Calculated properties

O-deficient site (V_O) with 2 H added, close to the monoclinic HfO2(001)/a-SiO2 interface, 1.5 Å from interface 1 in m-HfO2 by HSE06 (remark: one site in one model; the passivant doesn't stay bonded at the defect; includes a wider rearrangement of the stack; its depth differs with its charge; this method missed its lab check) => transition level above valence band of monoclinic HfO2 (+4/+2) 2.26 eV